Formula  Space group  Method  ρ [g/cm3]  Energy relative to competing phases [meV per atom]  Atomization energy per atom [eV per atom]
Mo2MgCaN4  P-3m1, trigonal  r2SCAN meta-GGA  6.22  13  5.34
Bi3O2S2Cl  I4mm  r2SCAN+rVV10  7.55  -1  3.66